1. amorphous InGaZnO4 (cooled at 3 K/ps), O atom (neighbours Ga at 1.84 Å (which has 4 O), Ga at 1.85 Å (5 O), Zn at 2.04 Å (4 O)), defect-free, quenched sample 4, 1 eV broadening, energy scale calibrated to ZnO's measured peak: LAK with a full core hole on r2SCAN geometries (remark: such values missed their lab check; a learned potential made the glass) O K-edge onset energy (σ = 0.25 Mb) 532.98 eV, O K-edge XAS centroid (528–548 eV) 538.32 eV, O K-edge XANES peak energy (peak 1 of 2) 535.2 eV, position of the 2nd of 2 oxygen K-edge absorption peaks 537.1 eV